Calculated properties

zinc-blende indium phosphide, In vacancy complexed with H at an interstitial site, charge -1, spin 1/2, about Cs symmetry by HSE06 hybrid DFT -> net unpaired spin on all hydrogen atoms combined 0.01 electrons, net unpaired spin on all indium atoms combined 0.04 electrons, net unpaired spin on all phosphorus atoms combined 0.95 electrons
monoclinic HfO2 in P21/c, S on O's site next to interstitial H, charge 0, spin 1/2, on the O site with 3 Hf at a mean 2.08 Å, about C1 symmetry by r²SCAN on HSE06 geometries (remark: this charge is never the stable one) -> net unpaired spin on all hydrogen atoms combined 0.36 electrons, net unpaired spin on all hafnium atoms combined 0.14 electrons, net unpaired spin on all oxygen atoms combined 0.19 electrons, net unpaired spin on all sulfur atoms combined 0.31 electrons
m-zirconia, La substitutional on Zr complexed with H at an interstitial site, charge +1, spin 1/2, about C1 symmetry by HSE06 hybrid DFT (remark: a lower, rearranged state exists) -> net unpaired spin on all hydrogen atoms combined 0.00 electrons, net unpaired spin on all lanthanum atoms combined 0.02 electrons, net unpaired spin on all oxygen atoms combined 1.01 electrons, net unpaired spin on all zirconium atoms combined -0.03 electrons
zircon (ZrSiO4), H at an interstitial site, charge 0, spin 1/2, about C1 symmetry by DD-PBE0 on HSE06 geometries (remark: this charge is never the stable one) -> net unpaired spin on all hydrogen atoms combined 0.02 electrons, net unpaired spin on all oxygen atoms combined 0.21 electrons, net unpaired spin on all silicon atoms combined 0.02 electrons, net unpaired spin on all zirconium atoms combined 0.75 electrons
HfZrO4 in Pc, W on Hf's site next to interstitial H, polar orthorhombic phase, Hf and Zr in alternate (001) planes, charge 0, spin 1/2, about C1 symmetry by DD-PBE0 on HSE06 geometries -> net unpaired spin on all hydrogen atoms combined -0.01 electrons, net unpaired spin on all hafnium atoms combined 0.01 electrons, net unpaired spin on all oxygen atoms combined 0.19 electrons, net unpaired spin on all tungsten atoms combined 0.78 electrons, net unpaired spin on all zirconium atoms combined 0.03 electrons
MgO in Fm-3m, Ti on Mg's site next to interstitial H, charge 0, spin 1/2, about Cs symmetry by DD-PBE0 on HSE06 geometries -> net unpaired spin on all hydrogen atoms combined 0.01 electrons, net unpaired spin on all magnesium atoms combined 0.01 electrons, net unpaired spin on all oxygen atoms combined 0.08 electrons, net unpaired spin on all titanium atoms combined 0.90 electrons